Simulation summary

At the optB88-vdW//r2SCAN+rVV10 level, the reaction C4H11O3Si* + H* → Si(nBu)(OH)3 at a full inhibitor layer of butyltrihydroxysilane (bound by Si(nBu)(OH)3 + H* → SiC4H11O2* + H2O; 2.8 per nm²) on amorphous SiO<sub>2</sub> with 4.1 OH/nm² (lateral cell area: 1.45 nm²) (remark: r2SCAN+rVV10 missed its lab check on layers' densities and losses; one patch of a glass that a learned potential made; the slab has a lower form) shows a reaction energy ΔE, products in the adsorbed state of 1.43 eV, an overall reaction energy to the desorbed, non-interacting products of 3.10 eV and an energy of desorption of the volatile product of 1.66 eV.

According to r2SCAN+rVV10, tricarbonyl(cycloheptatriene)molybdenum adsorbed on a full inhibitor layer of 3-hexyne (bound by hexyne → C6H9* + ½ H2; 3.3 per nm²) on clean Mo(110) surface (lateral cell area: 1.54 nm²) has a d(Mo_mol···H_inh), shortest of 3.14 Å, a height of the precursor Mo atom above the topmost heavy atom of the undisturbed layer of 3.1 Å and a net Bader charge of the adsorbed molecule of -0.01 e.

At the vdW-DF2 level, SF4 adsorbed on Ir(111), with a quarter layer of O in fcc hollows (2×2) (coverage 0.98 per nm², intact) (remark: not checked against measurements; at best metastable, as a reacted form is lower in r2SCAN+rVV10) shows an adsorption energy (negative if bound) of -0.33 eV.

At the HSE06 level, substitutional Al on the Ga site (Al<sub>Ga</sub>) in hexagonal gallium nitride (most stable geometry for each charge state) (remark: not checked against measurements) shows a lowest eigenvalue of the elastic dipole tensor in charge state 0 (positive for lattice expansion) of -2.8 eV, a P<sub>2</sub> (q = 0), elastic dipole tensor eigenvalue with P<sub>1</sub> ≤ P<sub>2</sub> ≤ P<sub>3</sub> (positive for expansion) of -2.4 eV and a largest eigenvalue of the defect force-dipole tensor at charge 0 (positive when the defect expands the lattice) of -2.4 eV.

At the HSE06 on r2SCAN+rVV10 geometries level, layered hexagonal ZnO doped with 16.7 cat% Mg, held flat (lattice-matched in plane to wurtzite (0001), biaxially strained by +1%, one SQS supercell (Zn<sub>40</sub>Mg<sub>8</sub>O<sub>48</sub>)) (remark: this method missed its lab check) shows a computed band gap (counting any defect levels) of 3.3 eV.

According to LAK on r2SCAN geometries, a Ga atom (bonded to 4 O; 2.65 Å from the defect) at an O vacancy (charge 0; the missing O was bonded to 1 In, 1 Ga and 2 Zn; nearest metals In at 1.5 Å, Zn at 2.2 Å, Zn at 2.3 Å, Ga at 2.7 Å and Zn at 3.5 Å) in amorphous indium gallium zinc oxide with an atomic ratio of In:Ga:Zn = 1:1:2 (remark: such values missed their lab check; a learned potential made the glass) has a ⁷¹Ga quadrupole coupling constant (C_Q) of 25.5 MHz.

According to r2SCAN molecular dynamics, one impact of a neutral 6.8 eV Xe atom on clean Pt(111) surface (projectile launched 45° from the normal, aimed to miss one top-layer platinum atom by 0.94 Å and another by 1.90 Å, 0 K substrate, depths taken from the highest host atom, negative above it) (remark: one trajectory, not a mean) has a nearest-neighbor distance d<sub>NN</sub> of the projectile at 1.3 fs of 4.46 Å, a nearest-neighbor distance d<sub>NN</sub> of the projectile at 24 fs of 3.83 Å, a nearest-neighbor distance d<sub>NN</sub> of the projectile at 44.4 fs of 3.29 Å, a nearest-neighbor distance d<sub>NN</sub> of the projectile at 64.8 fs of 2.80 Å, a nearest-neighbor distance d<sub>NN</sub> of the projectile at 85.7 fs of 2.42 Å and a nearest-neighbor distance d<sub>NN</sub> of the projectile at 103.9 fs of 2.31 Å.

According to LDA on r2SCAN+rVV10 geometries, an isolated slab with 6 metal-atom layers built from bulk P42/nmc ZrO<sub>2</sub> in the (001) orientation (3.6 × 3.6 × 5.2 Å cell setting, bare surfaces, lateral lattice parameters relaxed, areas from the unrelaxed slab) (remark: not checked against measurements) has a ΔE<sub>bulk</sub> of the parent phase relative to the m-phase (P21/c) of 54.7 meV per cation.

At the rev-vdW-DF2 level, SiIOC(CH3)(CHC(CH3)(O)) adsorbed on Ru/Si-terminated CsCl-type RuSi(110) shows a net Bader charge of the adsorbate of -0.01 e, a work-function difference between the surface with and without the adsorbate, one adsorbate per 0.97 nm² of -0.70 eV and a top harmonic vibrational frequency of the adsorbed species of 3062 cm^-1.

According to HISS, hydrogen-occupied oxygen vacancy (one H) in a-In-Ga-Zn-O, metal atomic ratio In:Ga:Zn = 3:1:1 (averaged over sites) (remark: a learned potential made the glass; not checked against measurements; leaves out levels buried in the valence band, so may be too shallow; some of its traps are shallow in r2SCAN, and may ionise in a larger cell) has an E<sub>d</sub> − E<sub>C</sub> (filled KS defect level), q = -1 of -1.18 eV.

At the HSE06 on r2SCAN geometries level, the ISF lying in the (111) plane of cubic zinc sulfide (ZnS) (F-43m) (with a periodicity of 44 Å) shows a computed E<sub>g</sub> without the fault of 3.376 eV.

According to rev-vdW-DF2, solid Zr2(thd)2(OiPr)6 (molecular crystal, space group P-1, 1 formula unit per primitive cell, an ordered model of a disordered crystal) has a mean bond length ⟨d(Zr–O)⟩ of 2.107 Å, a mean bridged Zr-Zr distance of 3.493 Å, a nearest H–H distance between neighbouring molecules of 2.22 Å, a closest intermolecular C···H contact of 2.90 Å and a nearest C–C distance between neighbouring molecules of 3.55 Å.

According to B2GP-PLYP-D3(BJ)//ωB97X-D3(BJ), gaseous HfMe (name: methylhafnium) (remark: not checked against measurements; more diffuse functions might bind the anion more; the ion is at best metastable) has an EA (adiabatic) of 0.03 eV and an anion vertical detachment energy of 0.07 eV.

According to r2SCAN+rVV10, an O atom (bonded to 3 Rh of the surface) of reacted N2O (split into N2 (on Rh) and O (on Rh)) on clean Rh(111) surface (coverage 1.01 × 10¹⁴ cm⁻²) (remark: other products may be lower) has a min. O-Rh bond length (to surface) of 1.97 Å, a longest adsorbate–surface O–Rh bond of 1.99 Å and a vertical position with respect to the top non-H surface atom prior to adsorption of 1.3 Å.

According to r2SCAN, a Zn atom (bonded to 4 O; 3.48 Å from the defect) at an O vacancy holding one H (charge -1; as H on metal; the missing O was bonded to 3 Ga; nearest metals Ga at 1.5 Å, Ga at 1.7 Å, Ga at 2.1 Å, Ga at 3.2 Å and Ga at 3.4 Å) in Ga-Zn-O in the amorphous phase (Ga:Zn at. ratio 5:1) (remark: not checked against measurements; a learned potential made the glass; metals trap two of the electrons, and in HSE06 such forms are almost never as stable as charge +1; without the cell's charged background, about 0.2 eV higher per unit of positive charge; with the core hole its sign may differ) has a Zn 1s binding energy shift without final-state effects, relative to the Zn average in the defect-free film of 0.11 eV and an initial-state chemical shift of the Zn 1s XPS binding energy from the same atom's defect-free value of 0.01 eV.

At the r2SCAN+rVV10 level, rocksalt MgO with 2 Mg replaced by Be in a supercell of 16 formula units (one quasi-random cell, (001) film clamped to the lattice of VN, space group P1, pseudocubic axes a ≤ b) (remark: not checked against measurements; includes local shifts around the defects) shows an average polar displacement of Mg along a of 0.021 Å, an average polar displacement of Mg along b of 0.007 Å, a polar displacement parallel to c averaged over magnesium sites of 0.032 Å and a P<sub>ion</sub> (formal charges) of 19.2 μC/cm2.

According to r2SCAN + harmonic transition-state theory, V_O near the a-HfO<sub>2</sub>/a-In<sub>3</sub>GaZn<sub>2</sub>O<sub>8</sub> interface (0.5 Å into the amorphous In3GaZn2O8 from interface 2, total charge +1, reaction: H in the O vacancy → the vacancy + H on a nearby anion) (remark: one path at one site in one model; may include a change elsewhere in the stack; only H's modes are counted; no tunnelling; not checked against measurements) has a forward H/D kinetic isotope effect at 125 °C of 1.7 and a forward H/D kinetic isotope effect at 400 °C of 1.5.

At the RPBE//rev-vdW-DF2 level, the reaction CF3C(O)2CHC(CF3)O* → hfac* + O* on Ru(0001) (hfac: hexafluoroacetylacetonate) shows an E<sub>a</sub> from the adsorbed reactant of 0.30 eV.

According to PBEsol ΔSCF on r2SCAN+rVV10 geometries, an F atom (in ClF, which has no bond to the surface; bonded to Cl; accepting an H bond from N) of reacted ClF3 (split into ClF2 (with no bond to the surface) and F (on N)) on β-Si<sub>3</sub>N<sub>4</sub>(0001) surface with 6.0 NH<sub>2</sub> and 6.0 NH groups per nm² (coverage 0.67 × 10¹⁴ cm⁻²) (remark: not checked against measurements; other products may be lower; less sure, as electrons probably drifted into a level that the hole pulls down) has a F 1s binding energy shift relative to the average over inequivalent F atoms bonded to Cl in gas-phase ClF<sub>3</sub> of -4.68 eV.

According to scalar-relativistic r2SCAN, an isolated neutral S–Ca atom pair (state: lowest found, energy reference: free atoms) (remark: not checked against measurements) has a pair interaction energy at an interatomic distance of 1 Å of 80.07 eV, a pair interaction energy at an interatomic distance of 1.1 Å of 51.28 eV, a pair interaction energy at an interatomic distance of 1.2 Å of 33.46 eV, a pair interaction energy at an interatomic distance of 1.3 Å of 22.39 eV, a pair interaction energy at an interatomic distance of 1.4 Å of 14.68 eV and a pair interaction energy at an interatomic distance of 1.5 Å of 9.217 eV.

At the harmonic transition-state theory on optB88-vdW//rev-vdW-DF2 level, COOH(a) → CO<sub>2</sub>(a) + H(a) on CoSi(100)-Co/Si (remark: the same calculation in rev-vdW-DF2 missed its lab check on barriers) shows a log10 of the forward rate constant in s⁻¹ at 200 °C of 1.9, a log10 of the forward rate constant in s⁻¹ at 300 °C of 3.9, a log10 of the forward rate constant in s⁻¹ at 400 °C of 5.3 and a log10 of the reverse rate coefficient in s⁻¹ per surface site at 300 °C, for unit coverages of the reacting species of 3.9.

At the r2SCAN on r2SCAN+rVV10 geometries level, a surface Si atom (bonded to 3 Si, and to Si of the adsorbate; 1.5 Å below the adsorbate-free surface's top heavy atom) beside reacted Si2H6 (split into SiH3 (on Si) and H4OSi (with OH from the slab, with no bond to the surface)) on OH- and H-passivated Si(100)-2×1 (one of each per dimer, OH lining one side of the row and H the other) (coverage 0.85 × 10¹⁴ cm⁻²) (remark: other products may be lower) shows a ground-state Bader charge of Si of -0.05 e and a q<sub>Bader</sub>(Si) with the core hole (hole charge included) of -1.50 e.

According to HSE06, nitrogen substituting for oxygen in amorphous indium gallium oxide with In:Ga = 1:5 (O site, originally CN = 3 with r(O–Ga) = 1.87, 1.94 Å and r(O–In) = 2.16 Å) (remark: a learned potential made the glass; not checked against measurements, and a related check on crystals missed; a single hole may be bound too weakly; one site in one model; includes a lasting rearrangement of the glass) has an effective Hubbard correlation energy U of the defect of -0.39 eV.

According to HSE06 ΔSCF on r2SCAN geometries, a random atom in melt-quenched amorphous InGaZnO<sub>4</sub> (quench rate 3 K/ps) (free of defects) (remark: not checked against measurements; a learned potential made the glass) has a Zn 2p XPS binding-energy shift from the element's average in the defect-free film (mean over the 4 sites 5-fold coordinated by O) of -0.15 eV.

According to DD-PBE0, an interstitial O<sub>2</sub> molecule in amorphous In-Ga-Zn oxide (In:Ga:Zn = 2:1:3) (at a site beside a void where it rests at charge 0 as a triplet O2 molecule, with O bonded to Zn at 2.32 Å, and O bonded to Zn at 2.35 Å) (remark: a learned potential made the glass; not checked against measurements, and a related check on crystals missed; one site in one model; includes a lasting rearrangement of the glass) has a charge-state transition level (0/2-) under the CBM of 1.26 eV and a charge-state transition level (0/-) under the CBM of 1.29 eV.

According to CCSD(T)//ωB97X-D3(BJ), the gas-phase dissociation NEtMe → CH3NCHCH3 + H (parent molecule: ethylmethylaminyl radical) (remark: not checked against measurements) has a bond dissociation energy (BDE) at 0 K of 1.22 eV.

According to harmonic transition-state theory on r2SCAN+rVV10//rev-vdW-DF2, the reaction SiHBr2* → SiHBr* + Br* on Si-terminated TaSi2(10-12) (remark: the same calculation in rev-vdW-DF2 missed its lab check on barriers; the surface itself rearranges; no saddle was found on the path) has a log10 of the reverse rate coefficient in s⁻¹ per surface site at 300 °C, for unit coverages of the reacting species of 5.4.

According to HSE06, V_O in a-In-Zn-O (In:Zn = 1:1) (O site with 1 In + 3 Zn neighbours, averaged over 6 sites, E<sub>F</sub> = CBM, ½O<sub>2</sub> reference) (remark: a learned potential made the glass; not checked against measurements; some of its traps are shallow in r2SCAN, and may ionise in a larger cell) has an energy of formation for charge state 0 of 3.25 eV.

At the r2SCAN+rVV10 level, a free-standing (111) film of 5 cation layers cut from polar orthorhombic (Pca21) HfO2 (polar axis c, with 1 H2O taken up on each face and 1 × (H⁺ taken off on the positive face and H⁺ added on the negative face) per 45 Å² cell) (remark: not checked against measurements) shows a bulk-referenced out-of-plane strain between cation planes 1 and 2 (labeled from the face with positive bound polarization charge) of 0.4 %, a bulk-referenced out-of-plane strain between cation planes 2 and 3 (labeled from the face with positive bound polarization charge) of -0.2 %, a bulk-referenced out-of-plane strain between cation planes 3 and 4 (labeled from the face with positive bound polarization charge) of 0.0 % and a bulk-referenced out-of-plane strain between cation planes 4 and 5 (labeled from the face with positive bound polarization charge) of -0.1 %.

At the r2SCAN+rVV10 with HSE06 band edges level, N in an interstitial position (N<sub>i</sub>) in 2H-molybdenum disulfide (P6<sub>3</sub>/mmc) (using elemental reference phases for the atomic chemical potentials) (remark: a lower state may be missing; not checked against measurements) shows an E<sub>form</sub> (E<sub>F</sub> at midgap) of 2.54 eV and a most stable charge state with the Fermi level at midgap of -1 e.

At the ωB97M-V/SMD//B3LYP-D4 level, the oxidation of the Si-H bond in the SiGe cluster model Si(GeH<sub>3</sub>)(SiH<sub>3</sub>)(OH)-H by aqueous peracetic acid (alternative path (not the lowest found) via multi-step oxidation, 3 extra explicit waters, 1 M etchant) (remark: this method missed its lab check) shows a free energy of activation ΔG<sub>act</sub> (25 °C, max. rise from reactants or any prior minimum) of 104.2 kJ/mol.

According to r2SCAN-D4/SMD//B3LYP-D4 with 12 explicit outer waters, the aqueous equilibrium [Sc(NH3)(H2O)7]³⁺ ⇌ [Sc(NH3)(OH)(H2O)4]²⁺ + 2 H2O + H⁺ (remark: the same calculation in ωB97M-V/SMD missed its lab check; the method's mean absolute error on like measurements is 2.6 log units) has a pKa value at 25 °C of -0.2.